Calculated properties

crystal, space group, system, functional, remark, result, experiment
BF2, P42/mnm, -, r²SCAN+rVV10, doubtful: two programs disagree under rev-vdW-DF2, average DOS within approximately ±0.2 eV of the Fermi level 0.531 states/eV per atom, -
ScVO3, No. 62, -0.5% uniaxial deformation along [010], hybrid DFT (HSE06), -, net magnetization 0.4 Bohr magnetons per atom, -
ScP, No. 187, +3% uniaxial deformation along [11-20], DFT (r2SCAN), -, unit cell dimension c 3.329 Å; mass per unit volume 3.161 g/cm^3; mean distance to the closest neighbouring atom 2.700 Å; minimum distance from P to its nearest neighbors 2.700 Å; maximum distance from P to its first-shell neighbors 2.726 Å; average lateral strain -0.694 %, unstrained ScP (Fm-3m): density 3.364 g/cm³ (X-ray)
In2GaSe2S, No. 156, at p = 1 GPa, HSE06+D3, doubtful: the cell may not be fully relaxed, cell length a 3.851 Å; mass per unit volume 5.187 g/cm^3; mean distance to the closest neighbouring atom 2.528 Å; minimum distance from S to its nearest neighbors 2.504 Å; maximum distance from S to its first-shell neighbors 2.507 Å; volume change -4.330 %, -
FeCo, No. 166, -, DFT (r2SCAN), doubtful: it relaxed to a cell whose proportions differ from the given one's by over 8%, net magnetization 2.3 Bohr magnetons per atom, "FeCo (ordered CsCl type, Pm-3m): saturation moment per atom 2.5 μB (298 K, atomically ordered, approximate value)"
B-Ta2O5, -, -1.5% uniaxial deformation along [100], MACE-MPA-0 (machine-learned potential), -, strain energy per atom 2.032 meV atom⁻¹; uniaxial stress (tension positive) -3.514 GPa, -
K3RhO4, No. 139, -, DFT (PBEsol), -, ΔE_f -1.1 eV atom⁻¹, -
W2V2STe7, No. 156, ε_biax = -1% in the (0001) plane, r²SCAN+rVV10, -, out-of-plane strain normal to (0001) 0.517 %, -